According to DD-PBE0, one added water molecule (whole or as two hydroxyls) in amorphous In-Zn oxide (In:Zn = 1:3) (mean over sites beside voids, Fermi level at the conduction band minimum, against water vapour) (remark: a learned potential made the glass; not checked against measurements, and a related check on crystals missed; without dispersion) has a formation energy (charge 0, as two hydroxyls) of -0.79 eV. At the RPBE//rev-vdW-DF2 level, Co(CO)(NO) adsorbed on Co/Si-terminated CoSi(100) precovered with 15.4 Si per nm² (1.17 nm² cell) (remark: the same calculation in rev-vdW-DF2 missed its lab check on clean surfaces; the surface itself rearranges; the layer rearranges into a higher form than its reference, and a lower one may exist) shows a formation energy (against Co(s), CH4(g), H2O(g), NH3(g) and H2(g)) of 3.94 eV and a change in adsorption energy from the clean surface (positive if weaker) of 0.44 eV. According to rev-vdW-DF2, IrCl2 adsorbed on Al/Ir-terminated IrAl(110) (remark: this method missed its lab check) has a formation energy (against Ir(s), HCl(g) and H2(g)) of -0.91 eV. According to r2SCAN, N_O in amorphous In-Ga-Zn-O (In:Ga:Zn = 2:2:1) (at an O site originally bonded to Ga at 1.86 Å, Ga at 1.92 Å, In at 2.17 Å, Fermi level at the conduction band minimum, against ½N2 and ½O2) (remark: a learned potential made the glass; not checked against measurements, and a related check on crystals missed; one site in one model) has a formation energy (charge +1) of 5.65 eV and a formation energy (charge -1) of 3.81 eV. At the RPBE//rev-vdW-DF2 level, CH2C(CH2)C(CH)CH adsorbed on Ru/Si-terminated CsCl-type RuSi(110) (remark: the same calculation in rev-vdW-DF2 missed its lab check; the surface itself rearranges) shows a formation energy (against CH4(g) and H2(g)) of 9.11 eV. According to RPBE//rev-vdW-DF2, the CHNH/TiSi₂(021) adsorption system (C49 phase, Si outermost layer, axes ordered a < c < b) (remark: the same calculation in rev-vdW-DF2 missed its lab check) has a formation energy (against CH4(g), NH3(g) and H2(g)) of 1.74 eV. At the rev-vdW-DF2 level, SiCH3 adsorbed on W(110) (remark: this method missed its lab check) shows a formation energy (against CH4(g), SiH4(g) and H2(g)) of -1.55 eV. According to r2SCAN, one N atom replacing one O atom in a-InGaZnO₄ at a reduced density of 5.53 g/cm³ (at an O site originally bonded to Ga at 1.85 Å, Zn at 1.87 Å, Zn at 1.97 Å, Fermi level at the conduction band minimum, against ½N2 and ½O2) (remark: a learned potential made the glass; not checked against measurements, and a related check on crystals missed; a single hole may be bound too weakly; one site in one model) has a formation energy (charge 0) of 4.24 eV.